r²SCAN+rVV10 run on TlNbI3Br2Cl in P1 finished: average volume per atom = 37 A^3/atom